Relaxed structures from a DFT study of these cases:
- bis(tert-butylimido)bis(dimethylamido)molybdenum adsorbed on wurtzite CoO(0001) with 5.7 bridging OH per nm² (a model of cobalt's native oxide)
- the reaction O-H* + Mo(NtBu)2(NMe2)2 → O-Mo(NtBu)2(NMe2)* + HNMe2 (Mo(NtBu)2(NMe2)2 = bis(tert-butylimido)bis(dimethylamido)molybdenum) on wurtzite CoO(0001) with 5.7 bridging OH per nm² (a model of cobalt's native oxide)
- the reaction O-H* + Mo(NtBu)2(NMe2)2 → O-Mo(NtBu)(NHtBu)(NMe2)2* (Mo(NtBu)2(NMe2)2 = bis(tert-butylimido)bis(dimethylamido)molybdenum) on wurtzite CoO(0001) with 5.7 bridging OH per nm² (a model of cobalt's native oxide)
- the reaction Mo(NtBu)2(NMe2)2 → Mo(NtBu)2(NMe2)* + NMe2* (Mo(NtBu)2(NMe2)2 = bis(tert-butylimido)bis(dimethylamido)molybdenum) on wurtzite CoO(0001) with 5.7 bridging OH per nm² (a model of cobalt's native oxide)

They can include metastable forms and reference structures, such as a clean host or a free molecule. Learned potentials proposed many of the starting structures, and made any amorphous part.

A slab (C12Co48H46MoN4O56), relaxed in r2SCAN+rVV10 with the first 40 atoms held:
167
Lattice="12.7368 0 0 -6.3684 11.0304 0 0 0 32.5" pbc="T T F"
H 1.754 0.906 6.001
H 8.122 0.905 6.001
H 0.161 3.662 6
H 6.529 3.664 6.001
H -1.429 6.42 6.001
H 4.937 6.42 6.001
H -3.023 9.176 6.001
H 3.343 9.178 6.001
O 1.616 0.842 6.953
O 7.983 0.842 6.953
O 4.662 0.851 7.036
O 11.029 0.853 7.035
O 0.023 3.598 6.952
O 3.07 3.609 7.035
O 6.391 3.6 6.953
O 9.437 3.61 7.036
O -1.568 6.356 6.953
O 1.477 6.366 7.036
O 4.799 6.357 6.953
O 7.845 6.368 7.035
O -3.161 9.113 6.953
O -0.115 9.124 7.035
O 3.206 9.114 6.953
O 6.253 9.126 7.036
Co -0.131 1.685 7.573
Co 6.238 1.686 7.574
Co -1.722 4.443 7.574
Co 4.645 4.444 7.574
Co -3.314 7.199 7.574
Co 3.053 7.201 7.574
Co -4.906 9.958 7.574
Co 1.46 9.959 7.574
Co 3.228 1.888 7.74
Co 9.595 1.89 7.74
Co 1.635 4.645 7.739
Co 8.002 4.647 7.74
Co 0.044 7.403 7.741
Co 6.411 7.405 7.74
Co -1.55 10.16 7.74
Co 4.818 10.162 7.739
O -0.06 1.847 9.544
O 6.312 1.775 9.519
O 4.793 4.543 9.499
O -1.614 4.611 9.533
O 3.161 7.275 9.505
O -3.237 7.412 9.507
O 1.548 10.049 9.507
O -4.872 10.213 9.523
O 3.224 1.778 9.7
O 9.541 1.907 9.698
O 1.624 4.519 9.714
O 7.982 4.673 9.7
O 0.045 7.298 9.699
O 6.369 7.442 9.69
O -1.551 10.097 9.7
O 4.723 10.185 9.688
Co 7.932 0.875 10.098
Co 6.387 3.621 10.125
Co 4.78 6.387 10.107
Co -1.661 6.462 10.147
Co 3.146 9.125 10.109
Co -3.272 9.27 10.101
Co 1.532 0.999 10.29
Co -0.058 3.664 10.251
Co 6.329 9.297 10.344
Co 4.792 0.893 10.449
Co 11.124 0.995 10.408
Co 3.266 3.618 10.352
Co 9.566 3.751 10.388
Co 1.638 6.372 10.358
Co 7.959 6.53 10.361
Co 0.019 9.146 10.357
O 8.007 0.659 11.998
O 6.538 3.439 12.029
O 4.865 6.234 12.008
O 3.153 8.889 12.007
O -3.385 9.361 12.015
O -1.779 6.532 12.07
O 1.587 1.208 12.218
O -0.125 3.637 12.209
O 3.443 3.585 12.302
O 7.895 6.627 12.345
O 0.014 9.021 12.346
O 6.213 9.368 12.332
O 4.855 0.801 12.445
O 11.065 1.016 12.389
O 9.549 3.802 12.387
O 1.687 6.273 12.356
Co 1.663 4.34 12.67
Co -4.895 10.365 12.702
Co 6.557 1.677 12.815
Co 9.366 1.876 12.825
Co 5.072 4.491 12.788
Co 7.868 4.707 12.814
Co -0.034 7.128 12.829
Co 3.357 7.164 12.836
Co 6.178 7.466 12.838
Co -3.231 7.59 12.812
Co 1.663 9.92 12.773
Co 4.45 10.139 12.82
Co -1.555 4.758 12.87
Co -1.674 9.94 12.858
Co -0.019 1.874 13.179
Co 3.251 1.794 13.27
O 7.962 1.957 14.245
O 1.554 3.091 14.234
O 6.469 4.885 14.189
O 4.742 7.51 14.241
O 2.945 10.215 14.217
O -0.636 5.883 14.26
O -2.309 8.629 14.252
O -4.092 10.939 14.399
H 6.334 5.673 14.73
H 2.742 11.01 14.728
H 7.863 2.746 14.791
H -1.695 8.116 14.791
H 4.584 8.254 14.832
H -3.589 10.199 14.772
H 0.004 5.504 14.87
H 4.824 10.648 15.036
H 1.43 3.604 15.051
H 6.53 10.128 15.087
H 5.793 1.094 15.207
N -0.131 1.186 15.209
H 10.607 1.895 15.236
N 3.83 1.887 15.312
H 5.345 3.359 15.279
H 3.695 3.996 15.35
C 5.805 10.84 15.48
H -1.845 10.913 15.468
H -0.893 3.126 15.585
C 4.838 0.896 15.714
C -1.17 2.081 15.743
C 4.35 3.201 15.705
Mo 1.851 1.48 15.996
H -3.599 8.744 16.641
H 5.699 10.669 16.56
H 5.024 0.948 16.794
H 11.405 1.925 16.817
H 4.439 3.285 16.796
N 1.58 2.959 16.941
H 7.396 8.769 16.95
H 1.145 5.61 17.101
N 2.048 0.222 17.174
H 2.858 5.276 17.402
C -4.359 8.85 17.418
C 1.855 5.202 17.825
H -0.636 4.055 17.972
C 1.509 3.742 18.147
H -4.245 8.029 18.13
H -2.045 10.113 18.084
C -4.212 10.198 18.141
C 0.079 3.663 18.697
H 1.813 5.819 18.727
H 6.434 10.326 18.713
H 3.512 3.242 18.82
C -2.837 10.275 18.815
H -0.184 2.627 18.921
C 2.486 3.186 19.188
C -5.321 10.354 19.189
H 3.68 0.221 19.278
H 2.255 2.142 19.396
H 0 4.252 19.614
H -2.759 9.505 19.586
H 1.146 0.272 19.719
H -5.266 9.542 19.916
H 2.42 3.755 20.119

A slab (C12Co48H46MoN4O56), relaxed in r2SCAN+rVV10 with the first 40 atoms held:
167
Lattice="12.7368 0 0 -6.3684 11.0304 0 0 0 32.5" pbc="T T F"
H 1.754 0.906 6.001
H 8.122 0.905 6.001
H 0.161 3.662 6
H 6.529 3.664 6.001
H -1.429 6.42 6.001
H 4.937 6.42 6.001
H -3.023 9.176 6.001
H 3.343 9.178 6.001
O 1.616 0.842 6.953
O 7.983 0.842 6.953
O 4.662 0.851 7.036
O 11.029 0.853 7.035
O 0.023 3.598 6.952
O 3.07 3.609 7.035
O 6.391 3.6 6.953
O 9.437 3.61 7.036
O -1.568 6.356 6.953
O 1.477 6.366 7.036
O 4.799 6.357 6.953
O 7.845 6.368 7.035
O -3.161 9.113 6.953
O -0.115 9.124 7.035
O 3.206 9.114 6.953
O 6.253 9.126 7.036
Co -0.131 1.685 7.573
Co 6.238 1.686 7.574
Co -1.722 4.443 7.574
Co 4.645 4.444 7.574
Co -3.314 7.199 7.574
Co 3.053 7.201 7.574
Co -4.906 9.958 7.574
Co 1.46 9.959 7.574
Co 3.228 1.888 7.74
Co 9.595 1.89 7.74
Co 1.635 4.645 7.739
Co 8.002 4.647 7.74
Co 0.044 7.403 7.741
Co 6.411 7.405 7.74
Co -1.55 10.16 7.74
Co 4.818 10.162 7.739
O 6.34 1.774 9.51
O -0.072 1.902 9.506
O 4.743 4.542 9.51
O -1.688 4.678 9.52
O 3.137 7.281 9.521
O -3.224 7.378 9.538
O 1.584 10.044 9.507
O -4.832 10.157 9.515
O 3.241 1.797 9.702
O 9.542 1.915 9.689
O 1.642 4.58 9.703
O 7.916 4.678 9.693
O 0.052 7.313 9.708
O 6.364 7.428 9.702
O -1.522 10.058 9.705
O 4.78 10.187 9.698
Co 7.949 0.863 10.102
Co 1.522 0.978 10.129
Co 6.336 3.619 10.131
Co -0.08 3.757 10.111
Co 4.757 6.39 10.118
Co 3.186 9.131 10.12
Co -3.235 9.236 10.139
Co 9.512 3.768 10.347
Co -1.627 6.494 10.255
Co 4.824 0.866 10.385
Co 11.133 1.011 10.368
Co 3.218 3.642 10.377
Co 7.952 6.519 10.389
Co 0.073 9.137 10.414
Co 6.367 9.277 10.384
Co 1.613 6.407 10.457
O 8.031 0.685 12.002
O 1.42 1.065 12.045
O 6.382 3.397 12.03
O -0.176 3.842 12.022
O 4.845 6.184 12.021
O 3.309 8.95 12.024
O -3.32 9.312 12.072
O -1.606 6.601 12.193
O 9.408 3.809 12.33
O 4.867 0.779 12.387
O 11.076 1.092 12.355
O 3.256 3.546 12.374
O 1.648 6.322 12.449
O 7.906 6.566 12.393
O 0.17 9.099 12.385
O 6.349 9.335 12.381
Co 3.152 1.655 12.85
Co 6.548 1.654 12.839
Co 9.347 1.907 12.847
Co -0.052 2.069 12.812
Co 4.918 4.434 12.834
Co 7.703 4.644 12.85
Co -1.705 4.767 12.797
Co 3.361 7.189 12.812
Co -3.191 7.528 12.822
Co -1.559 9.9 12.816
Co 1.841 9.98 12.811
Co 4.647 10.202 12.825
Co -4.778 10.328 12.849
Co 1.535 4.423 12.855
Co 6.186 7.417 12.851
Co -0.012 7.264 13.298
O 2.509 0.397 14.246
O 0.896 3.094 14.244
O 6.272 4.709 14.245
O 4.77 7.513 14.234
O -1.953 8.433 14.16
O 3.247 10.356 14.205
O 7.921 1.92 14.255
O -0.919 5.208 14.531
H 9.471 0.104 14.756
H 1.485 2.584 14.811
H 7.775 2.666 14.847
H 9.028 4.294 14.837
H -0.33 4.473 14.78
H 6.141 5.471 14.821
H 4.65 8.29 14.792
H 3.101 0.006 14.895
H 7.929 6.755 14.98
H 2.594 6.75 15.065
H -2.068 8.641 15.106
H 1.881 8.965 15.233
H 1.47 5.397 15.322
N 0.551 7.315 15.292
H 0.174 9.387 15.485
C 1.686 6.43 15.595
C 0.951 8.659 15.724
C 9.281 4.541 15.884
C 8.384 6.756 15.987
N -3.167 5.941 16.057
H 10.14 3.927 16.152
H -4.122 7.791 16.234
Mo -1.274 6.571 16.251
H 8.42 4.244 16.503
H -1.985 10.747 16.565
H 7.611 6.39 16.684
H 1.916 6.452 16.669
H 1.13 8.687 16.806
H -3.598 10.016 16.793
N -1.698 8.113 17.013
C -2.678 10.32 17.298
N -0.627 5.492 17.448
H 0.35 3.043 17.565
H 1.661 4.189 17.882
H 3.44 0.073 18.017
C -2.018 9.119 17.991
H -0.085 10.115 18.02
C 0.764 3.733 18.303
H -3.889 8.146 18.523
H -1.94 3.434 18.553
C -0.268 4.812 18.658
C -0.747 9.591 18.708
C -2.986 8.508 19.014
H -0.209 8.74 19.128
H 1.043 3.168 19.195
C -1.527 4.166 19.248
H 1.192 6.315 19.217
H -2.287 4.925 19.438
H -2.512 7.665 19.518
H -1.012 10.274 19.519
C 0.33 5.808 19.656
H -3.268 9.253 19.762
H -0.412 6.561 19.927
H -1.288 3.661 20.187
H 0.652 5.294 20.565

A slab (C12Co48H46MoN4O56), relaxed in r2SCAN+rVV10 with the first 40 atoms held:
167
Lattice="12.7368 0 0 -6.3684 11.0304 0 0 0 32.5" pbc="T T F"
H 1.754 0.906 6.001
H 8.122 0.905 6.001
H 0.161 3.662 6
H 6.529 3.664 6.001
H -1.429 6.42 6.001
H 4.937 6.42 6.001
H -3.023 9.176 6.001
H 3.343 9.178 6.001
O 1.616 0.842 6.953
O 7.983 0.842 6.953
O 4.662 0.851 7.036
O 11.029 0.853 7.035
O 0.023 3.598 6.952
O 3.07 3.609 7.035
O 6.391 3.6 6.953
O 9.437 3.61 7.036
O -1.568 6.356 6.953
O 1.477 6.366 7.036
O 4.799 6.357 6.953
O 7.845 6.368 7.035
O -3.161 9.113 6.953
O -0.115 9.124 7.035
O 3.206 9.114 6.953
O 6.253 9.126 7.036
Co -0.131 1.685 7.573
Co 6.238 1.686 7.574
Co -1.722 4.443 7.574
Co 4.645 4.444 7.574
Co -3.314 7.199 7.574
Co 3.053 7.201 7.574
Co -4.906 9.958 7.574
Co 1.46 9.959 7.574
Co 3.228 1.888 7.74
Co 9.595 1.89 7.74
Co 1.635 4.645 7.739
Co 8.002 4.647 7.74
Co 0.044 7.403 7.741
Co 6.411 7.405 7.74
Co -1.55 10.16 7.74
Co 4.818 10.162 7.739
O -0.053 1.842 9.518
O 6.344 1.786 9.512
O 4.752 4.548 9.512
O -1.641 4.603 9.517
O 3.165 7.305 9.512
O -3.239 7.362 9.515
O -4.825 10.125 9.518
O 1.565 10.06 9.512
O 3.227 1.842 9.701
O 9.557 1.901 9.706
O 1.642 4.601 9.7
O 7.966 4.662 9.704
O 0.054 7.359 9.702
O 6.373 7.42 9.705
O -1.542 10.113 9.702
O 4.78 10.182 9.704
Co 1.561 0.945 10.139
Co 7.946 0.873 10.125
Co 6.354 3.633 10.117
Co -0.024 3.696 10.122
Co 4.764 6.39 10.129
Co -1.618 6.46 10.114
Co -3.212 9.215 10.124
Co 3.17 9.151 10.12
Co 4.804 0.919 10.411
Co 11.138 0.991 10.405
Co 3.216 3.677 10.415
Co 9.547 3.745 10.393
Co 1.629 6.434 10.418
Co 7.953 6.504 10.394
Co 0.032 9.191 10.423
Co 6.362 9.265 10.387
O 8.017 0.675 12.032
O 6.43 3.434 12.023
O -0.048 3.641 12.04
O 4.852 6.195 12.037
O -1.648 6.423 12.031
O 3.253 8.97 12.026
O -3.238 9.162 12.043
O 1.535 0.899 12.062
O 4.804 0.889 12.383
O 11.076 1.048 12.417
O 3.233 3.648 12.386
O 9.488 3.793 12.4
O 1.653 6.412 12.388
O 7.894 6.547 12.403
O 0.045 9.166 12.399
O 6.305 9.319 12.393
Co -1.538 4.653 12.731
Co 6.513 1.672 12.814
Co 0.051 1.892 12.797
Co 4.947 4.433 12.826
Co 3.362 7.212 12.812
Co -3.138 7.4 12.766
Co 1.759 9.952 12.837
Co -4.726 10.158 12.761
Co 9.337 1.882 12.877
Co 7.765 4.633 12.864
Co 6.182 7.409 12.868
Co 4.585 10.168 12.874
Co 3.082 1.775 13.046
Co 1.493 4.519 13.041
Co -0.092 7.276 13.034
Co -1.689 10.035 13.033
O 1.431 2.663 14.117
O -0.176 5.417 14.058
O -1.769 8.159 14.097
O -3.345 10.907 14.083
O 4.745 7.531 14.249
O 7.869 1.975 14.257
O 6.336 4.71 14.272
O 3.148 10.23 14.272
H 7.683 2.769 14.773
H 6.209 5.503 14.805
H 4.595 8.329 14.772
H 3.009 10.995 14.841
H -1.404 3.207 14.896
H 3.365 5.155 14.857
H -0.262 5.352 15.02
H -1.87 8.099 15.05
H -3.459 10.855 15.034
H 1.324 2.722 15.078
H -2.54 5.504 15.133
H 1.801 7.043 15.092
H 9.872 2.437 15.556
H 0.924 0.632 15.745
C 10.83 2.894 15.817
H 8.753 4.734 15.815
C 3.356 5.07 15.96
C 9.735 5.15 16.06
H 3.38 1.518 16.159
H 3.569 4.036 16.222
C 1.777 6.876 16.181
H 11.463 2.151 16.304
H 4.169 5.715 16.315
N 2.082 5.494 16.498
H 0.787 7.15 16.55
H 2.516 7.552 16.63
C -2.118 4.096 16.739
H -3.145 6.008 16.721
C 0.906 0.385 16.809
H -5.102 10.39 16.935
N -0.838 4.692 17.078
H -0.129 0.421 17.151
C 3.247 1.231 17.205
H 3.599 0.204 17.338
N 1.369 2.719 17.381
Mo 0.849 4.392 17.547
C 1.774 1.357 17.619
H 3.87 1.887 17.816
H 8.978 3.176 17.817
C 9.948 3.628 18.037
H 10.576 2.889 18.539
H 9.791 4.469 18.714
C 1.627 1.053 19.115
H 1.926 0.024 19.325
H 0.59 1.187 19.426
H 2.996 4.389 19.439
N 0.969 4.948 19.422
H 2.254 1.727 19.701
H -0.986 5.616 19.72
C 2.23 4.773 20.116
C -0.07 5.463 20.285
H 2.588 5.729 20.52
H 0.234 6.422 20.728
H 2.131 4.069 20.954
H -0.278 4.771 21.115

A slab (C12Co48H46MoN4O56), relaxed in r2SCAN+rVV10 with the first 40 atoms held:
167
Lattice="12.7368 0 0 -6.3684 11.0304 0 0 0 32.5" pbc="T T F"
H 1.754 0.906 6.001
H 8.122 0.905 6.001
H 0.161 3.662 6
H 6.529 3.664 6.001
H -1.429 6.42 6.001
H 4.937 6.42 6.001
H -3.023 9.176 6.001
H 3.343 9.178 6.001
O 1.616 0.842 6.953
O 7.983 0.842 6.953
O 4.662 0.851 7.036
O 11.029 0.853 7.035
O 0.023 3.598 6.952
O 3.07 3.609 7.035
O 6.391 3.6 6.953
O 9.437 3.61 7.036
O -1.568 6.356 6.953
O 1.477 6.366 7.036
O 4.799 6.357 6.953
O 7.845 6.368 7.035
O -3.161 9.113 6.953
O -0.115 9.124 7.035
O 3.206 9.114 6.953
O 6.253 9.126 7.036
Co -0.131 1.685 7.573
Co 6.238 1.686 7.574
Co -1.722 4.443 7.574
Co 4.645 4.444 7.574
Co -3.314 7.199 7.574
Co 3.053 7.201 7.574
Co -4.906 9.958 7.574
Co 1.46 9.959 7.574
Co 3.228 1.888 7.74
Co 9.595 1.89 7.74
Co 1.635 4.645 7.739
Co 8.002 4.647 7.74
Co 0.044 7.403 7.741
Co 6.411 7.405 7.74
Co -1.55 10.16 7.74
Co 4.818 10.162 7.739
O -0.05 1.837 9.516
O 6.317 1.832 9.517
O -1.642 4.585 9.516
O 4.726 4.588 9.516
O -3.239 7.343 9.516
O 3.134 7.35 9.515
O -4.831 10.107 9.513
O 1.545 10.108 9.516
O 3.215 1.863 9.701
O 9.581 1.865 9.702
O 1.618 4.619 9.701
O 7.989 4.619 9.705
O 0.028 7.379 9.701
O 6.399 7.379 9.701
O -1.561 10.137 9.7
O 4.805 10.137 9.701
Co 1.56 0.926 10.118
Co 7.929 0.928 10.124
Co -0.033 3.684 10.135
Co 6.336 3.681 10.126
Co -1.623 6.436 10.116
Co 4.745 6.44 10.116
Co -3.217 9.198 10.108
Co 3.154 9.199 10.126
Co 4.787 0.94 10.41
Co 11.156 0.942 10.404
Co 3.193 3.699 10.406
Co 9.565 3.699 10.414
Co 1.603 6.455 10.404
Co 7.968 6.453 10.415
Co 0.013 9.215 10.405
Co 6.378 9.215 10.408
O 1.552 0.85 12.038
O 7.925 0.865 12.047
O 6.32 3.606 12.049
O -1.636 6.354 12.034
O 4.736 6.365 12.036
O -3.232 9.135 12.026
O 3.15 9.124 12.049
O -0.04 3.614 12.059
O 4.767 0.909 12.391
O 11.141 0.909 12.384
O 3.166 3.667 12.384
O 9.551 3.669 12.397
O 1.588 6.425 12.382
O 7.946 6.42 12.399
O 0.003 9.188 12.382
O 6.359 9.18 12.387
Co 0.048 1.83 12.745
Co 4.809 4.587 12.743
Co 3.235 7.342 12.742
Co -3.137 7.355 12.713
Co -4.734 10.107 12.746
Co 1.645 10.117 12.734
Co 6.413 1.83 12.756
Co -1.541 4.594 12.777
Co 3.043 1.77 13.03
Co 9.425 1.777 13.039
Co 1.45 4.539 13.043
Co 7.818 4.516 13.033
Co -0.145 7.284 13.024
Co 6.225 7.282 13.029
Co -1.733 10.041 13.025
Co 4.643 10.046 13.034
O 1.411 2.619 14.089
O 7.772 2.629 14.11
O -0.182 5.412 14.117
O 6.149 5.377 14.106
O 4.594 8.14 14.105
O -1.787 8.156 14.062
O -3.378 10.896 14.101
O 3.004 10.913 14.102
H 1.696 8.3 14.864
H 1.291 2.525 15.036
H 5.977 5.313 15.048
H -2.964 5.953 14.953
H -1.861 8.083 15.022
H -3.491 10.802 15.05
H 7.656 2.584 15.062
H -0.295 5.476 15.074
H 4.483 8.087 15.057
H 2.879 10.867 15.053
H -4.104 8.262 15.175
H 0.04 9.975 15.191
H 8.285 5.2 15.555
H -0.637 3.453 15.804
H 7.175 7.475 15.794
C 9.239 5.641 15.856
C 1.679 8.046 15.939
H 1.887 6.982 16.04
H 1.802 4.378 16.054
C 8.143 7.898 16.082
C 0.03 9.762 16.272
H 9.842 4.883 16.357
H 2.498 8.617 16.407
N 0.404 8.385 16.528
H -4.766 8.748 16.747
H -0.972 9.97 16.652
C -3.729 6.84 16.778
H 0.731 10.456 16.759
C -0.596 3.224 16.871
H -0.219 2.204 16.992
C 1.747 4.118 17.114
N -2.458 7.432 17.146
H 2.132 3.102 17.244
H -1.611 3.255 17.27
N -0.145 5.569 17.408
C 0.302 4.215 17.621
Mo -0.755 7.208 17.587
H 2.389 4.802 17.672
H 7.343 5.921 17.82
C 8.31 6.37 18.062
H 8.924 5.627 18.575
H 8.14 7.21 18.738
C 0.256 3.918 19.124
H 0.581 2.893 19.319
H -0.761 4.041 19.501
H 1.411 7.301 19.46
N -0.641 7.756 19.466
H 0.91 4.602 19.667
H -2.625 8.318 19.791
C 0.629 7.623 20.151
C -1.698 8.199 20.347
H 0.94 8.583 20.587
H -1.441 9.162 20.81
H 0.571 6.888 20.966
H -1.865 7.48 21.162

A slab (C12Co48H46MoN4O56), relaxed in r2SCAN+rVV10 with the first 40 atoms held:
167
Lattice="12.7368 0 0 -6.3684 11.0304 0 0 0 32.5" pbc="T T F"
H 1.754 0.906 6.001
H 8.122 0.905 6.001
H 0.161 3.662 6
H 6.529 3.664 6.001
H -1.429 6.42 6.001
H 4.937 6.42 6.001
H -3.023 9.176 6.001
H 3.343 9.178 6.001
O 1.616 0.842 6.953
O 7.983 0.842 6.953
O 4.662 0.851 7.036
O 11.029 0.853 7.035
O 0.023 3.598 6.952
O 3.07 3.609 7.035
O 6.391 3.6 6.953
O 9.437 3.61 7.036
O -1.568 6.356 6.953
O 1.477 6.366 7.036
O 4.799 6.357 6.953
O 7.845 6.368 7.035
O -3.161 9.113 6.953
O -0.115 9.124 7.035
O 3.206 9.114 6.953
O 6.253 9.126 7.036
Co -0.131 1.685 7.573
Co 6.238 1.686 7.574
Co -1.722 4.443 7.574
Co 4.645 4.444 7.574
Co -3.314 7.199 7.574
Co 3.053 7.201 7.574
Co -4.906 9.958 7.574
Co 1.46 9.959 7.574
Co 3.228 1.888 7.74
Co 9.595 1.89 7.74
Co 1.635 4.645 7.739
Co 8.002 4.647 7.74
Co 0.044 7.403 7.741
Co 6.411 7.405 7.74
Co -1.55 10.16 7.74
Co 4.818 10.162 7.739
O 6.365 1.786 9.518
O -0.063 1.911 9.498
O -1.712 4.629 9.512
O 4.74 4.582 9.496
O -3.313 7.388 9.511
O 3.136 7.426 9.537
O -4.869 10.183 9.506
O 1.58 10.06 9.552
O 3.258 1.807 9.695
O 9.539 1.869 9.716
O 1.646 4.588 9.693
O 7.961 4.651 9.697
O 0.005 7.306 9.69
O 6.382 7.414 9.697
O -1.546 10.063 9.689
O 4.758 10.137 9.714
Co 1.534 0.998 10.121
Co 6.343 3.652 10.1
Co -0.081 3.759 10.098
Co 4.732 6.445 10.064
Co -1.711 6.479 10.117
Co -3.27 9.242 10.085
Co 7.935 0.863 10.222
Co 11.162 0.965 10.347
Co 1.629 6.44 10.339
Co 3.154 9.221 10.348
Co 4.841 0.872 10.373
Co 3.234 3.654 10.356
Co 9.516 3.721 10.413
Co 7.929 6.472 10.441
Co 0.041 9.147 10.381
Co 6.363 9.256 10.391
O 1.471 1.107 12.036
O 6.314 3.523 11.993
O -0.166 3.912 12.005
O 4.744 6.292 11.962
O -1.842 6.556 12.029
O -3.358 9.295 11.996
O 7.953 0.742 12.162
O 11.265 1 12.314
O 3.256 3.558 12.339
O 1.689 6.403 12.335
O 3.273 9.27 12.341
O 4.883 0.726 12.356
O 9.457 3.704 12.411
O 7.86 6.434 12.433
O 0.069 9.022 12.358
O 6.4 9.256 12.38
Co 3.204 1.655 12.83
Co 6.441 1.803 12.815
Co 9.524 1.775 12.789
Co 0.031 2.158 12.791
Co 1.579 4.508 12.796
Co 4.856 4.549 12.794
Co -1.713 4.77 12.818
Co -0.106 7.108 12.806
Co 3.322 7.36 12.786
Co -3.32 7.524 12.824
Co -1.652 9.849 12.837
Co -4.765 10.345 12.776
Co 6.171 7.356 12.858
Co 7.71 4.495 13.078
Co 1.626 10.055 13.08
Co 4.844 10.222 13.126
O 2.59 0.353 14.198
O 0.98 3.288 14.21
O -0.726 5.802 14.202
O 4.674 7.449 14.208
O -2.405 8.604 14.236
O 7.412 2.618 14.326
O 6.083 4.927 14.284
O 9.371 0.876 14.556
H -0.112 5.265 14.719
H 5.844 5.751 14.729
H 8.615 1.452 14.822
H 1.625 2.852 14.777
H 0.077 8.161 14.85
H -3.184 10.869 14.757
H 0.355 1.043 14.882
H 6.849 3.176 14.882
H -1.882 8.102 14.868
H 11.409 1.66 15.032
H 4.449 7.938 15.022
H -0.627 10.377 15.046
H 1.774 7.684 15.086
N 1.404 9.771 15.128
H -5.459 9.938 15.183
N 5.263 10.583 15.174
H 6.888 0.658 15.392
C 12.126 0.925 15.385
C 0.999 8.388 15.397
H 6.107 8.662 15.554
C 0.302 10.638 15.58
C 6.336 9.713 15.696
Mo 3.308 10.307 15.965
H 4.169 6.018 16.441
H -0.427 1.102 16.454
H 0.792 8.23 16.461
N 3.697 8.692 16.612
H 0.107 10.496 16.652
H 6.494 9.904 16.763
H 5.696 6.805 16.867
H 8.919 2.878 17.217
C 4.707 6.532 17.24
N 9.375 0.291 17.328
H 7.387 2.058 17.535
H 2.022 6.744 17.55
C 3.935 7.771 17.709
C 8.34 2.352 17.977
H 4.841 5.837 18.072
C 2.582 7.326 18.282
H 11.025 2.112 18.385
H 5.713 8.779 18.446
C 9.104 1.117 18.474
H 1.987 8.194 18.573
H 8.145 3.033 18.809
C 4.728 8.487 18.809
H 7.324 0.006 19.018
C 10.435 1.54 19.103
H 4.198 9.384 19.129
H 2.746 6.701 19.162
H 11.012 0.666 19.409
C 8.254 0.339 19.483
H 4.86 7.827 19.67
H 2.421 10.494 19.851
H 10.253 2.163 19.98
H 8.006 0.977 20.335
